Simulation summary

Calculations on anatase titanium dioxide (+3% [001]/[100] shear strain) with r2SCAN (remark: doubtful: the differences between the cells may be largely numerical noise or rounding) yield a static permittivity of 47. Experiment gives unstrained TiO2 (anatase, I41/amd) a static permittivity of 31 (298 K, at 1 MHz).